Relaxed structures from a DFT study of B substituting for Si at the Σ3 (111)[1-10] symmetric tilt grain boundary in diamond-cubic Si

They can include metastable forms and reference structures, such as a clean host or a free molecule. Learned potentials proposed many of the starting structures, and made any amorphous part.

A periodic cell (BSi215), relaxed in r2SCAN:
216
Lattice="16.3327 0 0 0 16.3327 0 0 0 16.3327" pbc="T T T"
Si 2.719 0.001 0.003
Si 8.169 0.004 0.006
Si 13.617 0.033 0.035
Si -0.001 2.722 0.02
Si 5.439 2.723 0.006
Si 10.92 2.73 0.035
Si 2.688 5.436 0.035
Si 8.169 5.443 0.006
Si 13.609 5.444 0.02
Si 16.323 8.133 0.035
Si 5.439 8.162 0.006
Si 10.889 8.165 0.003
Si 2.717 10.884 0.007
Si 8.165 10.888 0.005
Si 13.61 10.884 0.006
Si 5.443 13.611 0.005
Si 10.892 13.614 0.007
Si 16.331 13.614 0.006
Si 4.076 1.365 1.367
Si 9.536 1.365 1.367
Si 14.955 1.417 1.419
Si 1.304 4.098 1.419
Si 6.804 4.083 1.366
Si 12.304 4.068 1.42
Si 14.986 6.749 1.419
Si 4.072 6.801 1.367
Si 9.532 6.801 1.367
Si 1.356 9.518 1.367
Si 6.803 9.525 1.366
Si 12.253 9.521 1.368
Si 4.079 12.249 1.366
Si 9.529 12.25 1.366
Si 14.97 12.249 1.367
Si 1.355 14.978 1.368
Si 6.805 14.974 1.366
Si 12.252 14.981 1.367
Si -0.001 0.018 2.724
Si 5.439 0.003 2.725
Si 10.919 0.032 2.733
Si 2.704 2.722 2.724
Si 8.17 2.725 2.727
Si 5.438 5.441 2.727
Si 10.904 5.444 2.724
Si 2.689 8.134 2.733
Si 13.609 8.148 2.724
Si 8.169 8.163 2.725
Si 5.435 10.88 2.728
Si 10.891 10.884 2.725
Si 16.328 10.883 2.727
Si 2.717 13.614 2.725
Si 8.173 13.618 2.728
Si 13.612 13.616 2.727
Si 13.767 2.88 2.883
Si 16.174 5.285 2.883
Si 1.304 1.417 4.1
Si 6.804 1.364 4.085
Si 12.303 1.417 4.07
Si 4.069 4.083 4.085
Si 9.539 4.083 4.085
B 14.97 4.083 4.086
Si 1.305 6.749 4.07
Si 12.304 6.749 4.1
Si 6.804 6.802 4.085
Si 4.064 9.509 4.083
Si 9.544 9.509 4.088
Si 14.97 9.514 4.085
Si 1.356 12.249 4.085
Si 6.804 12.249 4.085
Si 12.252 12.249 4.085
Si 4.064 14.989 4.088
Si 9.544 14.989 4.083
Si 14.97 14.985 4.085
Si 16.175 2.88 5.289
Si 13.766 5.286 5.288
Si 2.689 0.032 5.438
Si 8.168 0.003 5.446
Si 13.609 0.018 5.446
Si 5.438 2.725 5.444
Si 10.904 2.722 5.447
Si 2.704 5.444 5.446
Si 8.17 5.441 5.444
Si -0.001 8.148 5.446
Si 10.92 8.133 5.438
Si 5.439 8.162 5.446
Si 2.717 10.885 5.445
Si 8.173 10.88 5.443
Si 13.612 10.883 5.443
Si 5.435 13.618 5.443
Si 10.891 13.614 5.446
Si 16.329 13.616 5.443
Si 4.072 1.365 6.803
Si 9.532 1.365 6.803
Si 14.986 1.416 6.752
Si 1.305 4.068 6.752
Si 6.804 4.083 6.804
Si 12.303 4.098 6.752
Si 14.955 6.75 6.752
Si 4.076 6.801 6.803
Si 9.536 6.801 6.803
Si 1.355 9.521 6.803
Si 6.805 9.525 6.805
Si 12.252 9.518 6.803
Si 4.079 12.25 6.805
Si 9.529 12.249 6.805
Si 14.97 12.249 6.804
Si 1.356 14.981 6.803
Si 6.803 14.974 6.805
Si 12.253 14.978 6.803
Si 16.323 0.032 8.136
Si 2.689 2.73 8.136
Si 10.919 5.436 8.136
Si 13.617 8.134 8.136
Si 5.439 0.004 8.164
Si 10.889 0.001 8.167
Si 8.169 2.723 8.165
Si 13.609 2.722 8.15
Si -0.001 5.444 8.15
Si 5.439 5.443 8.165
Si 2.719 8.165 8.167
Si 8.169 8.162 8.164
Si 5.443 10.888 8.166
Si 10.891 10.884 8.164
Si 16.33 10.884 8.165
Si 2.717 13.615 8.164
Si 8.165 13.611 8.166
Si 13.61 13.614 8.165
Si 1.356 1.365 9.52
Si 6.803 1.364 9.527
Si 12.252 1.366 9.523
Si 4.064 4.08 9.512
Si 9.544 4.085 9.512
Si 14.97 4.083 9.516
Si 1.355 6.801 9.523
Si 6.805 6.802 9.527
Si 12.252 6.801 9.52
Si 4.081 9.526 9.528
Si 9.528 9.525 9.528
Si 14.968 9.509 9.512
Si 1.357 12.25 9.527
Si 6.804 12.249 9.528
Si 12.251 12.249 9.527
Si 4.08 14.973 9.528
Si 9.527 14.973 9.528
Si 14.973 14.989 9.512
Si 2.716 0.004 10.887
Si 8.165 0.002 10.89
Si 13.61 0.004 10.887
Si 5.436 2.725 10.883
Si 10.891 2.723 10.887
Si 16.329 2.725 10.885
Si 2.717 5.443 10.887
Si 8.173 5.441 10.883
Si 13.612 5.441 10.885
Si 5.443 8.164 10.89
Si 10.892 8.162 10.887
Si 16.331 8.162 10.887
Si 2.718 10.888 10.89
Si 8.166 10.887 10.89
Si 13.613 10.88 10.883
Si 5.442 13.611 10.89
Si 10.89 13.611 10.89
Si 16.328 13.618 10.883
Si 4.079 1.364 12.251
Si 9.529 1.364 12.252
Si 14.97 1.364 12.252
Si 1.356 4.083 12.252
Si 6.804 4.083 12.252
Si 12.252 4.083 12.252
Si 4.079 6.802 12.252
Si 9.529 6.802 12.251
Si 14.97 6.802 12.252
Si 1.357 9.524 12.252
Si 6.804 9.526 12.252
Si 12.251 9.524 12.251
Si 4.08 12.249 12.252
Si 9.527 12.249 12.252
Si 14.97 12.249 12.252
Si 1.357 14.974 12.251
Si 6.804 14.973 12.252
Si 12.251 14.974 12.252
Si 5.443 0.002 13.613
Si 10.891 0.004 13.617
Si 16.33 0.004 13.617
Si 2.717 2.723 13.616
Si 8.173 2.725 13.621
Si 13.612 2.725 13.618
Si 5.435 5.441 13.621
Si 10.891 5.443 13.616
Si 16.328 5.441 13.618
Si 2.717 8.162 13.617
Si 8.165 8.164 13.613
Si 13.611 8.162 13.617
Si 5.442 10.887 13.614
Si 10.89 10.888 13.613
Si 16.328 10.88 13.621
Si 2.718 13.611 13.613
Si 8.166 13.611 13.614
Si 13.613 13.619 13.621
Si 1.355 1.366 14.98
Si 6.805 1.364 14.976
Si 12.252 1.365 14.983
Si 4.064 4.085 14.992
Si 9.544 4.08 14.992
Si 14.97 4.083 14.987
Si 1.356 6.801 14.983
Si 6.803 6.802 14.976
Si 12.253 6.8 14.98
Si 4.08 9.525 14.976
Si 9.527 9.526 14.975
Si 14.973 9.509 14.992
Si 1.357 12.249 14.977
Si 6.804 12.249 14.975
Si 12.251 12.25 14.977
Si 4.081 14.973 14.975
Si 9.528 14.973 14.976
Si 14.968 14.99 14.992

A periodic cell (BSi179), relaxed in r2SCAN:
180
Lattice="11.549 0 0 5.7745 10.0017 0 0 0 31.4711" pbc="T T T"
Si 3.843 1.11 1.207
Si 7.697 1.107 1.202
Si 11.551 1.11 1.207
Si 5.761 4.435 1.22
Si 9.634 4.435 1.221
Si 13.472 4.437 1.207
Si 7.697 7.789 1.221
Si 11.547 7.776 1.202
Si 15.396 7.776 1.202
Si 1.921 0.013 2.03
Si 3.83 3.32 2.029
Si 7.696 3.328 1.996
Si 11.561 3.32 2.03
Si 5.77 6.663 1.996
Si 9.621 6.663 1.996
Si 13.47 6.661 1.994
Si 11.544 9.998 1.994
Si 15.397 9.998 1.994
Si 5.769 0 4.349
Si 9.629 0.001 4.349
Si 7.699 3.328 4.348
Si 5.77 6.668 4.348
Si 9.627 6.667 4.348
Si 13.473 6.66 4.349
Si 1.925 0.052 4.397
Si 3.802 3.305 4.396
Si 11.596 3.305 4.397
Si 5.765 2.226 5.133
Si 9.628 2.227 5.133
Si 3.849 5.543 5.134
Si 11.543 5.544 5.133
Si 7.696 5.553 5.123
Si 5.781 8.889 5.134
Si 9.612 8.889 5.133
Si 13.471 8.887 5.125
Si 1.922 2.219 5.394
B 1.927 2.225 7.473
Si 5.722 2.209 7.487
Si 9.68 2.21 7.487
Si 3.81 5.52 7.487
Si 11.589 5.519 7.487
Si 7.699 5.558 7.478
Si 5.789 8.947 7.487
Si 9.611 8.946 7.486
Si 13.475 8.892 7.481
Si 7.698 1.121 8.247
Si 3.637 1.233 8.165
Si 11.758 1.235 8.166
Si 13.471 4.203 8.166
Si 5.765 4.442 8.245
Si 9.629 4.443 8.245
Si 7.697 7.788 8.245
Si 11.54 7.776 8.247
Si 15.405 7.777 8.247
Si 3.827 1.131 10.538
Si 11.575 1.131 10.539
Si 13.475 4.422 10.538
Si 7.701 1.115 10.599
Si 5.769 4.447 10.603
Si 9.631 4.447 10.603
Si 7.7 7.791 10.603
Si 11.551 7.785 10.599
Si 15.399 7.785 10.599
Si 1.925 0.018 11.383
Si 5.753 0.017 11.354
Si 9.646 0.017 11.354
Si 3.838 3.332 11.383
Si 7.699 3.339 11.386
Si 11.559 3.332 11.383
Si 13.473 6.647 11.354
Si 5.774 6.672 11.386
Si 9.623 6.672 11.386
Si 1.927 0.008 13.738
Si 5.768 0.011 13.718
Si 9.635 0.011 13.718
Si 3.85 3.339 13.738
Si 7.701 3.34 13.742
Si 11.553 3.339 13.739
Si 5.776 6.674 13.742
Si 9.626 6.674 13.742
Si 13.476 6.664 13.718
Si 1.926 2.228 14.537
Si 5.774 2.227 14.53
Si 9.626 2.227 14.53
Si 3.849 5.561 14.53
Si 7.7 5.562 14.534
Si 11.551 5.561 14.53
Si 5.775 8.897 14.53
Si 9.625 8.898 14.53
Si 13.475 8.895 14.5
Si 1.924 2.225 16.913
Si 5.773 2.224 16.908
Si 9.624 2.224 16.908
Si 3.848 5.559 16.908
Si 7.699 5.559 16.911
Si 11.549 5.559 16.908
Si 5.773 8.893 16.908
Si 9.624 8.893 16.908
Si 13.473 8.893 16.887
Si 1.926 0.003 17.703
Si 5.779 0.002 17.697
Si 9.622 0.002 17.697
Si 3.851 3.337 17.703
Si 7.7 3.336 17.702
Si 11.549 3.337 17.703
Si 5.775 6.671 17.702
Si 9.626 6.671 17.702
Si 13.475 6.675 17.697
Si 1.924 0 20.061
Si 5.775 0 20.057
Si 9.621 0 20.057
Si 3.849 3.335 20.061
Si 7.698 3.334 20.06
Si 11.547 3.335 20.061
Si 5.773 6.669 20.06
Si 9.623 6.669 20.06
Si 13.473 6.67 20.057
Si 3.851 1.112 20.848
Si 7.699 1.112 20.849
Si 11.548 1.112 20.848
Si 5.775 4.447 20.85
Si 9.624 4.447 20.849
Si 13.474 4.448 20.848
Si 7.699 7.78 20.85
Si 11.55 7.78 20.849
Si 15.398 7.78 20.849
Si 3.849 1.111 23.209
Si 7.698 1.111 23.209
Si 11.547 1.111 23.209
Si 5.773 4.445 23.21
Si 9.622 4.445 23.21
Si 13.472 4.446 23.209
Si 7.698 7.778 23.21
Si 11.548 7.779 23.209
Si 15.397 7.779 23.209
Si 1.924 2.223 23.997
Si 5.775 2.223 23.999
Si 9.623 2.223 23.999
Si 3.85 5.557 23.999
Si 7.699 5.557 24
Si 11.548 5.557 23.999
Si 5.774 8.89 23.999
Si 9.624 8.89 23.999
Si 13.473 8.891 23.999
Si 1.923 2.221 26.358
Si 5.774 2.222 26.36
Si 9.622 2.222 26.36
Si 3.849 5.556 26.36
Si 7.698 5.555 26.361
Si 11.546 5.556 26.36
Si 5.773 8.888 26.36
Si 9.623 8.888 26.36
Si 13.472 8.889 26.36
Si 1.925 -0.001 27.148
Si 5.774 0 27.148
Si 9.624 -0.001 27.148
Si 3.849 3.333 27.148
Si 11.549 3.333 27.148
Si 13.473 6.667 27.148
Si 7.699 3.335 27.153
Si 5.775 6.666 27.153
Si 9.623 6.666 27.153
Si 3.847 3.331 29.505
Si 7.697 3.333 29.513
Si 11.547 3.331 29.506
Si 5.774 6.664 29.513
Si 9.619 6.664 29.513
Si 13.471 6.663 29.505
Si 7.697 10 29.506
Si 11.545 10 29.505
Si 15.397 10 29.505
Si 3.848 1.11 30.301
Si 7.699 1.109 30.297
Si 11.55 1.11 30.301
Si 5.77 4.441 30.309
Si 9.628 4.441 30.31
Si 13.473 4.441 30.301
Si 7.699 7.782 30.31
Si 11.548 7.777 30.297
Si 15.398 7.777 30.297

A periodic cell (BSi179), relaxed in r2SCAN:
180
Lattice="11.549 0 0 5.7745 10.0017 0 0 0 31.4711" pbc="T T T"
Si 3.845 1.106 1.198
Si 7.692 1.106 1.204
Si 11.545 1.107 1.205
Si 5.77 4.438 1.204
Si 9.62 4.438 1.233
Si 13.469 4.438 1.204
Si 7.696 7.775 1.204
Si 11.543 7.775 1.204
Si 15.395 7.774 1.2
Si 3.844 3.325 1.996
Si 7.685 3.321 2.016
Si 11.552 3.322 2.017
Si 5.77 6.661 1.992
Si 9.619 6.67 2.013
Si 13.468 6.661 1.992
Si 7.695 9.996 1.997
Si 11.541 9.996 1.997
Si 15.392 9.995 1.994
Si 5.772 6.662 4.348
Si 13.472 6.662 4.347
Si 15.396 9.994 4.349
Si 1.933 0.001 4.353
Si 5.761 0 4.352
Si 3.846 3.315 4.352
Si 7.674 3.315 4.381
Si 11.567 3.315 4.381
Si 9.622 6.686 4.377
Si 9.619 2.217 5.135
Si 3.846 5.543 5.131
Si 7.697 5.549 5.134
Si 11.544 5.549 5.133
Si 5.776 8.887 5.132
Si 13.464 8.886 5.131
Si 1.945 2.202 5.197
Si 5.745 2.201 5.196
Si 9.62 8.911 5.196
Si 9.624 2.212 7.488
Si 3.85 5.547 7.49
Si 7.692 5.558 7.486
Si 11.556 5.558 7.486
Si 5.782 8.892 7.49
Si 13.468 8.892 7.49
Si 2.135 2.099 7.57
Si 5.564 2.098 7.569
Si 9.626 9.131 7.568
Si 7.643 1.124 8.248
Si 11.6 1.124 8.248
Si 5.758 4.388 8.248
Si 13.485 4.388 8.249
Si 7.738 7.814 8.247
Si 11.508 7.816 8.247
B 3.846 1.108 8.261
Si 9.622 4.442 8.253
Si 15.397 7.776 8.258
Si 3.852 1.116 10.341
Si 7.695 1.108 10.601
Si 11.558 1.108 10.601
Si 5.767 4.447 10.602
Si 9.626 4.449 10.61
Si 13.486 4.447 10.602
Si 7.7 7.792 10.601
Si 11.555 7.792 10.601
Si 15.401 7.783 10.612
Si 1.972 0.03 11.339
Si 5.728 0.03 11.337
Si 3.849 3.283 11.34
Si 9.625 0.007 11.386
Si 7.694 3.334 11.386
Si 11.554 3.334 11.387
Si 5.779 6.669 11.388
Si 9.625 6.676 11.386
Si 13.471 6.669 11.388
Si 1.946 0.016 13.704
Si 5.763 0.015 13.703
Si 9.63 0.007 13.738
Si 3.854 3.323 13.707
Si 7.702 3.339 13.741
Si 11.555 3.34 13.742
Si 5.779 6.675 13.74
Si 9.628 6.676 13.741
Si 13.477 6.674 13.74
Si 1.932 2.226 14.528
Si 5.773 2.224 14.527
Si 9.627 2.229 14.533
Si 3.852 5.549 14.516
Si 7.702 5.561 14.534
Si 11.551 5.562 14.534
Si 5.79 8.904 14.514
Si 9.628 8.901 14.527
Si 13.466 8.903 14.513
Si 1.926 2.225 16.905
Si 5.773 2.226 16.905
Si 9.624 2.227 16.909
Si 3.85 5.556 16.898
Si 7.7 5.56 16.91
Si 11.549 5.56 16.91
Si 5.779 8.898 16.896
Si 9.624 8.896 16.905
Si 13.469 8.898 16.895
Si 1.928 0.005 17.701
Si 5.776 0.005 17.7
Si 9.626 0.003 17.693
Si 3.852 3.338 17.701
Si 7.7 3.338 17.701
Si 11.552 3.338 17.701
Si 5.774 6.675 17.693
Si 9.626 6.675 17.701
Si 13.477 6.675 17.693
Si 1.925 0.004 20.058
Si 5.774 0.004 20.058
Si 9.624 0.003 20.053
Si 3.849 3.337 20.059
Si 7.698 3.337 20.058
Si 11.549 3.337 20.059
Si 5.773 6.672 20.053
Si 9.624 6.672 20.058
Si 13.475 6.673 20.053
Si 3.851 1.115 20.849
Si 7.701 1.115 20.846
Si 11.549 1.115 20.846
Si 9.625 4.449 20.846
Si 5.775 4.45 20.846
Si 13.475 4.45 20.846
Si 7.699 7.783 20.846
Si 11.551 7.783 20.846
Si 15.399 7.784 20.845
Si 3.848 1.114 23.209
Si 7.699 1.114 23.207
Si 11.547 1.114 23.207
Si 5.773 4.448 23.206
Si 9.623 4.448 23.206
Si 13.473 4.448 23.206
Si 7.697 7.781 23.206
Si 11.548 7.781 23.206
Si 15.397 7.782 23.205
Si 1.924 2.226 23.997
Si 5.775 2.226 23.997
Si 9.624 2.226 23.997
Si 3.849 5.56 23.996
Si 7.699 5.559 23.996
Si 11.548 5.559 23.996
Si 5.774 8.893 23.996
Si 9.624 8.892 23.996
Si 13.474 8.893 23.996
Si 1.922 2.224 26.358
Si 5.774 2.224 26.358
Si 9.622 2.224 26.357
Si 3.847 5.558 26.356
Si 7.697 5.557 26.357
Si 11.546 5.557 26.357
Si 5.772 8.891 26.356
Si 9.622 8.89 26.357
Si 13.472 8.891 26.356
Si 1.923 0.001 27.145
Si 5.774 0.001 27.145
Si 9.623 0.001 27.145
Si 3.849 3.336 27.145
Si 7.7 3.336 27.149
Si 11.547 3.336 27.149
Si 5.774 6.669 27.145
Si 9.623 6.667 27.148
Si 13.472 6.669 27.145
Si 9.62 -0.001 29.503
Si 3.846 3.333 29.502
Si 7.699 3.333 29.508
Si 11.543 3.333 29.508
Si 5.772 6.666 29.503
Si 9.621 6.663 29.507
Si 13.47 6.666 29.503
Si 7.695 10 29.502
Si 11.546 10 29.502
Si 3.848 1.11 30.293
Si 7.697 1.111 30.297
Si 11.547 1.111 30.298
Si 5.773 4.444 30.297
Si 9.622 4.444 30.316
Si 13.472 4.444 30.297
Si 7.699 7.778 30.298
Si 11.546 7.778 30.297
Si 15.397 7.778 30.294

A periodic cell (BSi179), relaxed in r2SCAN:
180
Lattice="11.549 0 0 5.7745 10.0017 0 0 0 31.4711" pbc="T T T"
Si 3.847 1.109 1.197
Si 7.696 1.111 1.203
Si 11.546 1.109 1.197
Si 5.773 4.441 1.203
Si 9.619 4.441 1.202
Si 13.471 4.442 1.198
Si 7.696 7.776 1.197
Si 11.545 7.777 1.198
Si 15.396 7.777 1.198
Si 3.846 3.33 1.992
Si 7.696 3.331 2.005
Si 11.546 3.33 1.991
Si 5.772 6.665 1.992
Si 9.62 6.665 1.992
Si 13.47 6.665 1.988
Si 7.696 9.998 1.989
Si 11.545 9.999 1.992
Si 15.396 9.999 1.991
Si 11.549 3.329 4.35
Si 13.473 6.664 4.345
Si 7.699 9.998 4.346
Si 15.4 9.999 4.35
Si 3.848 3.329 4.35
Si 7.699 3.33 4.369
Si 5.775 6.665 4.35
Si 9.622 6.665 4.35
Si 11.547 9.999 4.35
Si 1.924 2.217 5.139
Si 5.768 2.215 5.15
Si 3.848 5.553 5.133
Si 11.548 5.553 5.133
Si 5.775 8.887 5.139
Si 9.621 8.887 5.139
Si 13.473 8.886 5.133
Si 9.629 2.215 5.15
Si 7.698 5.559 5.15
Si 1.926 2.214 7.499
Si 5.764 2.212 7.513
Si 9.639 2.212 7.514
Si 3.85 5.554 7.492
Si 7.701 5.568 7.513
Si 11.551 5.554 7.491
Si 5.781 8.89 7.499
Si 9.621 8.89 7.499
Si 13.475 8.887 7.491
Si 3.835 1.099 8.318
Si 7.701 1.107 8.281
Si 11.567 1.098 8.319
Si 5.774 4.442 8.281
Si 9.626 4.442 8.281
Si 13.475 4.44 8.279
Si 7.7 7.794 8.319
Si 11.548 7.777 8.279
Si 15.401 7.777 8.279
Si 7.702 1.106 10.635
Si 5.773 4.447 10.636
Si 9.631 4.447 10.635
Si 13.477 4.439 10.636
Si 11.547 7.781 10.636
Si 15.407 7.782 10.636
Si 3.805 1.083 10.687
Si 11.6 1.083 10.688
Si 7.703 7.834 10.688
Si 5.769 0.005 11.421
Si 9.633 0.006 11.422
Si 3.853 3.324 11.422
Si 7.7 3.333 11.406
Si 11.548 3.324 11.421
Si 5.785 6.67 11.422
Si 9.617 6.669 11.421
Si 13.476 6.667 11.412
Si 1.927 -0.001 11.686
B 1.933 0.004 13.762
Si 3.814 3.299 13.773
Si 7.704 3.337 13.757
Si 11.595 3.298 13.773
Si 5.793 6.726 13.773
Si 9.617 6.724 13.772
Si 13.48 6.671 13.766
Si 11.502 9.988 13.773
Si 15.459 9.99 13.773
Si 1.926 1.981 14.459
Si 5.771 2.221 14.531
Si 9.631 2.222 14.531
Si 3.857 5.556 14.542
Si 7.701 5.564 14.531
Si 11.547 5.555 14.542
Si 13.477 8.897 14.542
Si 5.988 9.015 14.459
Si 9.417 9.012 14.458
Si 1.922 2.195 16.851
Si 5.772 2.227 16.905
Si 9.622 2.227 16.905
Si 3.849 5.561 16.913
Si 7.697 5.561 16.905
Si 11.546 5.561 16.913
Si 5.8 8.912 16.851
Si 9.594 8.911 16.851
Si 13.472 8.896 16.913
Si 1.926 0.005 17.721
Si 3.836 3.327 17.68
Si 7.7 3.339 17.698
Si 11.565 3.327 17.681
Si 5.779 6.692 17.68
Si 9.622 6.692 17.681
Si 13.475 6.673 17.704
Si 11.533 10 17.681
Si 15.418 10 17.681
Si 5.764 0.002 20.042
Si 9.627 0.002 20.042
Si 3.841 3.334 20.041
Si 11.55 3.334 20.042
Si 5.772 6.679 20.041
Si 9.619 6.679 20.042
Si 1.921 0.004 20.069
Si 7.695 3.338 20.052
Si 13.47 6.672 20.058
Si 3.848 1.117 20.846
Si 7.697 1.111 20.829
Si 11.546 1.117 20.846
Si 13.472 4.447 20.84
Si 5.768 4.452 20.829
Si 9.626 4.452 20.829
Si 7.697 7.783 20.846
Si 11.544 7.785 20.84
Si 15.399 7.785 20.84
Si 3.847 1.116 23.204
Si 7.695 1.113 23.192
Si 11.543 1.116 23.204
Si 9.621 4.45 23.192
Si 13.469 4.448 23.2
Si 5.768 4.45 23.192
Si 7.695 7.781 23.204
Si 11.543 7.784 23.2
Si 15.395 7.784 23.2
Si 1.921 2.227 23.992
Si 5.773 2.228 23.987
Si 9.618 2.228 23.987
Si 3.846 5.561 23.988
Si 7.696 5.558 23.987
Si 11.545 5.561 23.988
Si 5.771 8.895 23.992
Si 9.621 8.895 23.992
Si 13.47 8.895 23.988
Si 5.771 2.226 26.348
Si 9.618 2.226 26.349
Si 3.845 5.559 26.349
Si 7.694 5.557 26.348
Si 11.544 5.559 26.349
Si 13.469 8.893 26.349
Si 1.92 2.225 26.352
Si 5.769 8.893 26.352
Si 9.619 8.893 26.352
Si 1.921 0.003 27.14
Si 5.771 0.004 27.139
Si 9.619 0.004 27.139
Si 3.847 3.337 27.139
Si 7.695 3.337 27.14
Si 11.544 3.337 27.139
Si 5.771 6.669 27.139
Si 9.62 6.67 27.139
Si 13.47 6.671 27.138
Si 1.92 0.001 29.498
Si 5.77 0.002 29.498
Si 9.618 0.001 29.498
Si 3.846 3.335 29.498
Si 7.694 3.334 29.499
Si 11.543 3.335 29.498
Si 5.77 6.667 29.498
Si 9.619 6.667 29.498
Si 13.469 6.668 29.497
Si 3.846 1.113 30.29
Si 7.695 1.113 30.294
Si 11.545 1.112 30.29
Si 5.772 4.446 30.294
Si 9.619 4.446 30.293
Si 13.47 4.446 30.289
Si 7.695 7.78 30.29
Si 11.545 7.78 30.289
Si 15.395 7.78 30.29

A periodic cell (BSi179), relaxed in r2SCAN:
180
Lattice="11.549 0 0 5.7745 10.0017 0 0 0 31.4711" pbc="T T T"
Si 3.849 1.106 1.188
Si 7.699 1.108 1.19
Si 11.548 1.106 1.188
Si 5.775 4.441 1.188
Si 9.623 4.441 1.188
Si 13.473 4.44 1.188
Si 7.699 7.773 1.188
Si 11.547 7.773 1.19
Si 15.399 7.773 1.19
Si 3.849 3.329 1.979
Si 7.699 3.331 1.984
Si 11.548 3.329 1.979
Si 5.776 6.661 1.984
Si 9.621 6.661 1.984
Si 13.473 6.662 1.981
Si 7.698 9.996 1.979
Si 11.548 9.996 1.981
Si 15.398 9.996 1.981
Si 3.852 3.329 4.337
Si 7.701 3.333 4.345
Si 11.55 3.329 4.337
Si 5.78 6.661 4.344
Si 9.623 6.661 4.344
Si 13.476 6.662 4.34
Si 7.701 9.996 4.337
Si 11.55 9.997 4.34
Si 15.401 9.997 4.34
Si 1.927 2.217 5.122
Si 5.776 2.219 5.128
Si 9.626 2.219 5.128
Si 3.853 5.55 5.128
Si 11.55 5.55 5.128
Si 5.778 8.885 5.128
Si 9.625 8.885 5.128
Si 13.476 8.885 5.125
Si 7.701 5.551 5.15
Si 1.929 2.219 7.481
Si 5.777 2.221 7.488
Si 9.63 2.221 7.488
Si 3.854 5.551 7.488
Si 7.704 5.553 7.52
Si 11.553 5.551 7.488
Si 5.781 8.888 7.488
Si 9.626 8.888 7.488
Si 13.478 8.887 7.483
Si 3.852 1.108 8.274
Si 7.704 1.108 8.27
Si 11.555 1.109 8.274
Si 5.77 4.436 8.297
Si 9.637 4.436 8.297
Si 13.478 4.439 8.274
Si 7.703 7.786 8.297
Si 11.553 7.775 8.27
Si 15.403 7.775 8.271
Si 3.845 1.116 10.631
Si 7.706 1.109 10.628
Si 11.567 1.117 10.632
Si 13.48 4.431 10.631
Si 11.555 7.778 10.628
Si 15.405 7.778 10.628
Si 5.759 4.431 10.663
Si 9.651 4.431 10.664
Si 7.705 7.803 10.664
Si 5.774 0.001 11.41
Si 9.635 0.002 11.41
Si 7.704 3.332 11.417
Si 5.78 6.665 11.417
Si 9.629 6.666 11.417
Si 13.479 6.66 11.41
Si 1.93 0.027 11.476
Si 3.829 3.317 11.476
Si 11.579 3.318 11.477
Si 5.779 0.005 13.765
Si 9.64 0.006 13.765
Si 1.936 0.248 13.844
Si 3.646 3.213 13.844
Si 11.771 3.215 13.845
Si 7.708 3.327 13.767
Si 5.775 6.675 13.767
Si 9.641 6.675 13.767
Si 13.483 6.665 13.765
B 1.929 2.223 14.543
Si 5.725 2.235 14.531
Si 9.685 2.237 14.532
Si 3.838 5.503 14.531
Si 11.572 5.505 14.533
Si 7.705 5.558 14.535
Si 5.82 8.933 14.531
Si 9.593 8.934 14.532
Si 13.481 8.892 14.542
Si 1.925 2.225 16.642
Si 5.768 2.228 16.903
Si 9.633 2.228 16.903
Si 3.849 5.552 16.903
Si 7.701 5.56 16.909
Si 11.552 5.553 16.904
Si 5.782 8.899 16.903
Si 9.62 8.899 16.904
Si 13.476 8.894 16.914
Si 1.931 0.057 17.648
Si 3.808 3.311 17.648
Si 11.6 3.312 17.648
Si 5.776 0.006 17.698
Si 9.634 0.006 17.698
Si 7.704 3.333 17.691
Si 5.776 6.673 17.691
Si 9.633 6.674 17.692
Si 13.479 6.668 17.699
Si 1.924 0.022 20.013
Si 3.834 3.328 20.013
Si 7.699 3.336 20.045
Si 11.564 3.328 20.013
Si 5.774 6.672 20.044
Si 9.624 6.672 20.045
Si 5.773 0.004 20.052
Si 9.625 0.004 20.052
Si 13.473 6.669 20.052
Si 3.846 1.117 20.831
Si 7.7 1.115 20.837
Si 11.555 1.117 20.831
Si 5.764 4.442 20.816
Si 9.637 4.442 20.815
Si 13.475 4.443 20.831
Si 7.7 7.796 20.816
Si 11.55 7.782 20.838
Si 15.4 7.782 20.838
Si 3.846 1.114 23.191
Si 7.697 1.113 23.195
Si 11.549 1.114 23.191
Si 5.768 4.444 23.179
Si 9.627 4.443 23.179
Si 13.472 4.444 23.191
Si 7.697 7.787 23.179
Si 11.546 7.78 23.196
Si 15.397 7.78 23.196
Si 1.924 2.224 23.984
Si 5.772 2.225 23.98
Si 9.625 2.224 23.98
Si 3.849 5.556 23.98
Si 7.699 5.558 23.962
Si 11.548 5.556 23.98
Si 5.775 8.893 23.98
Si 9.622 8.893 23.98
Si 13.473 8.892 23.984
Si 1.923 2.222 26.343
Si 5.771 2.223 26.34
Si 9.622 2.223 26.34
Si 3.848 5.555 26.34
Si 7.697 5.556 26.327
Si 11.546 5.555 26.34
Si 5.773 8.89 26.34
Si 9.621 8.89 26.34
Si 13.471 8.89 26.343
Si 1.923 0 27.131
Si 5.773 0 27.13
Si 9.623 0 27.13
Si 3.848 3.334 27.131
Si 7.698 3.336 27.125
Si 11.547 3.334 27.131
Si 5.775 6.667 27.125
Si 9.621 6.667 27.125
Si 13.472 6.667 27.129
Si 3.847 3.332 29.489
Si 7.697 3.333 29.485
Si 11.546 3.332 29.489
Si 5.773 6.665 29.485
Si 9.621 6.665 29.485
Si 13.471 6.665 29.488
Si 7.697 9.999 29.489
Si 11.546 9.999 29.488
Si 15.396 9.999 29.488
Si 3.848 1.109 30.28
Si 7.698 1.111 30.28
Si 11.547 1.109 30.28
Si 5.774 4.444 30.28
Si 9.622 4.444 30.28
Si 13.472 4.443 30.28
Si 7.698 7.776 30.28
Si 11.546 7.776 30.28
Si 15.398 7.776 30.28
